At the GGA-PBEsol level, cubic Zr3TiO8 [P-43m, No. 215] (at 2.5 GPa) (remark: doubtful) shows a directionally averaged hole effective mass (harmonic mean) of 2.241 m0.

At the rVV10 level, monoclinic C6H4N2O4 [P21/c, No. 14] (at 3 GPa) (remark: doubtful) shows a directionally averaged hole effective mass (harmonic mean) of 2.336 m0.

At the HSE level, tetragonal Zn2SeO [P-4m2, No. 115] (remark: doubtful) shows a directionally averaged hole effective mass (harmonic mean) of 0.595 m0.

According to WC, monoclinic Sr2BiSbO4BrCl [Pm, No. 6] has a directionally averaged hole effective mass (harmonic mean) of 1.524 m0.